At the LC-ωPBE-D3(BJ)/SMD//B3LYP-D4 level, the oxidation of SiF$_{3}$-H at the Si-H bond by aqueous H$_{2}$O$_{2}$ in the presence of NH$_{3}$ (stepwise oxidation mechanism, with 3 additional explicit waters, etchant as a preformed complex at 1 M) (remark: this method missed its lab check) shows a free-energy difference at 25 °C (first intermediate, an adduct, minus separated reactants) of -20.5 kJ/mol, a free energy of the second transition state (formation of the Si–O bond) relative to the isolated reactants at 25 °C of -7.7 kJ/mol, a Gibbs free energy of the second intermediate (adduct) relative to the separated reactants at 25 °C of -8.6 kJ/mol, a Gibbs energy of the third transition state relative to the separated reactants (H-O forms, Si-H breaks, O-O breaks and H transfer, 25 °C) of 72.6 kJ/mol and a product-complex free energy at 25 °C, referenced to the free reactants of -487.7 kJ/mol.
At the transition-state theory on r²SCAN+rVV10 with PBEsol's prefactor level, an adsorbed Au monomer on Rh(111) stretched biaxially by 3% (remark: not checked against measurements; the slab's magnetism may be an artefact; only a scale, as the barrier is under 3 kT) shows a Γ$_{hop}$ per path in the easiest direction at 400 °C of 1.1e+11 s⁻¹.